Computed values

1. NbMo2Se2Te4 in P3m1, biaxial ε_∥ = -4.5%, (0001) plane: HSE06 D(E) averaged from about 0.2 eV below to about 0.2 eV above E_F 0.349 states/eV per atom
2. TaV4W in F-43m: optB88-vdW volume 14.6 A^3/atom
3. Sc6BiSb2S3 in C2/m: HSE06 volume 21.3 A^3/atom
4. Mo2Ru3Ir2Rh in Amm2: PET-OMat-S (machine-learned potential) K_0 287 GPa
5. Ce4Mn4Si3Ge in I4mm: PET-OMat-S (machine-learned potential) formation enthalpy -0.51 eV atom⁻¹
6. Y4Sb2S3 in P-3m1: HSE06+D3(BJ) D(E) averaged from about 0.2 eV below to about 0.2 eV above E_F 0.083 states/eV per atom, polycrystalline shear modulus in the Voigt-Reuss-Hill approximation 22.26 GPa, Hill Young's modulus E_H 57.79 GPa, C11 101.7 GPa, C12 31.14 GPa, C13 28.67 GPa
7. YSc2InN4 in Cmmm: PET-OMAD-S (machine-learned potential) K_0 185 GPa
8. NbVAl2 in I4/mmm: PBEsol (remark: doubtful: the cell is unstable against strain in DFT) C11 166.4 GPa, C12 189.8 GPa, C13 107.2 GPa, C33 236.5 GPa, C44 115.5 GPa